[DFT-HSE06] interface-adjacent O vacancy for o-HfO2(100) on a-SiO2, depth 1.8 Å in o-HfO2 (from interface 1), 3-fold Hf-coordinated site (remark: one site in one model; this method missed its lab check): disproportionation energy U_eff for 2 D^q → D^(q+1) + D^(q−1), q = 0 = 1.23 eV, disproportionation energy U_eff for 2 D^q → D^(q+1) + D^(q−1), q = -1 = -0.42 eV
[DFT-HSE06] C interstitial near the nitrided SiO2/4H-SiC interface on the polar faces, 0.6 Å into the amorphous SiO2 from interface 2, the C face, (000-1), of 4H-SiC against nitrided SiO2, bonded to 1 C + 3 Si at charge +2, bonded to 1 C + 2 Si at charge -4 (remark: one site in one model; includes a wider rearrangement of the stack; the defect moves or rebonds away from this site; its depth differs with its charge; this method missed its lab check): disproportionation energy U_eff for 2 D^q → D^(q+1) + D^(q−1), q = 0 = 3.06 eV
[HISS] O_i point defect near the interface of a-Al2O3 on a-InGa3Zn2O8, site in a-InGa3Zn2O8 at 6.9 Å from interface no. 2, bound to 2 O in the +2 state and to 1 Ga plus 2 In in the -2 state (remark: one site in one model; the same calculation in HSE06 missed its lab check): disproportionation energy U_eff for 2 D^q → D^(q+1) + D^(q−1), q = +1 = 0.32 eV
[DFT-HSE06] a Ga vacancy near the interface of SiO2 on GaN(1-100), 1.5 Å into the GaN from interface 2, at a site bonded to 4 N (remark: one site in one model; this method missed its lab check): disproportionation energy U_eff for 2 D^q → D^(q+1) + D^(q−1), q = -1 = 0.43 eV
[HISS] H_i near the HfO2/GaN(0001) interface, 1.2 Å into the GaN from interface 1, the Ga face, (0001), of GaN against HfO2, bonded to 1 N at charge +1, bonded to 1 Ga + 1 Hf at charge -1 (remark: one site in one model; includes a wider rearrangement of the stack; the H stays a proton, with its electrons on the stack's own atoms; its depth differs with its charge; the same calculation in HSE06 missed its lab check): disproportionation energy U_eff for 2 D^q → D^(q+1) + D^(q−1), q = 0 = -1.33 eV
[TASK] Ga_i point defect near the interface of a-Al2O3 on a-InGaZn4O7, on the amorphous Al2O3 side of interface 1 at 0.2 Å, 4 O neighbours in the +3 state and 3 O + 2 Zn in the +1 state (remark: one site in one model; includes a wider rearrangement of the stack; the defect moves or rebonds away from this site; not converged with the cell's size; its depth differs with its charge; the same calculation in HSE06 missed its lab check): disproportionation energy U_eff for 2 D^q → D^(q+1) + D^(q−1), q = +2 = -1.14 eV
[DFT-HSE06] As vacancy near the interface of Al2O3 on an As-terminated GaAs(001) surface, 9.4 Å into the GaAs from interface 1, the upper As-terminated (001) face of GaAs against Al2O3, at a site bonded to 4 Ga (remark: one site in one model; this method missed its lab check): disproportionation energy U_eff for 2 D^q → D^(q+1) + D^(q−1), q = +2 = -0.40 eV, disproportionation energy U_eff for 2 D^q → D^(q+1) + D^(q−1), q = +1 = 1.04 eV, disproportionation energy U_eff for 2 D^q → D^(q+1) + D^(q−1), q = 0 = -0.10 eV
[DFT-r2SCAN] oxygen occupying an arsenic lattice site near the interface of Al2O3 on As-terminated In0.5Ga0.5As(001), 4.4 Å deep in In0.5Ga0.5As, measured from interface 1 (upper As-terminated (001) face of In0.5Ga0.5As against Al2O3), 2 Ga + 2 In neighbours (remark: one site in one model; includes a wider rearrangement of the stack; the same calculation in HSE06 missed its lab check): disproportionation energy U_eff for 2 D^q → D^(q+1) + D^(q−1), q = 0 = -0.37 eV